formula & case & method & remark & result \\
\hline
2H-WS2 (P63/mmc) with Si on 2.08% of the S sites (7.7×10²⁰ cm⁻³) & bulk layered crystal, periodic array of neutral dopants, at the undoped r2SCAN+rVV10 lattice, no spin-orbit coupling & LAK on r2SCAN+rVV10 geometries & not checked against measurements & shift of the conduction band edge on doping (aligned at the host's cores) 0.020 eV; spectral weight kept by the conduction band edge 96 %; share of the conduction band edge on Si 0.2 % \\
2H-MoTe2 (P63/mmc) with As on 6.25% of the Te sites (1.6×10²¹ cm⁻³) & bulk layered crystal, periodic array of neutral dopants, at the undoped r2SCAN+rVV10 lattice, no spin-orbit coupling & HSE06 on r2SCAN+rVV10 geometries & not checked against measurements; its carriers are neither clearly free nor bound & shift of the conduction band edge on doping (aligned at the host's cores) 0.083 eV; spectral weight kept by the conduction band edge 93 %; share of the conduction band edge on As 0.6 % \\
MgZnO2 (Pmc2₁) with 6.25% Sb substitution for Mg (1.3×10²¹ cm⁻³) & ordered alloy, periodic array of neutral dopants, at the undoped r2SCAN lattice, site symmetry m, no spin-orbit coupling & HSE06 on r2SCAN geometries & not checked against measurements; another form is close in energy, and other methods may prefer it & shift of the conduction band edge on doping (aligned at the host's cores) 0.160 eV; spectral weight kept by the conduction band edge 82 %; share of the conduction band edge on Sb 8.8 % \\
Ge-substituted AlP (F-43m, P-site dopant fraction 6.25%, dopant concentration 1.5×10²¹ cm⁻³) & periodic array of neutral dopants, at the undoped r2SCAN lattice, no spin-orbit coupling & TASK on r2SCAN geometries & not checked against measurements; its carriers are neither clearly free nor bound & shift of the conduction band edge on doping (aligned at the host's cores) 0.073 eV; spectral weight kept by the conduction band edge 99 %; share of the conduction band edge on Ge 2.5 % \\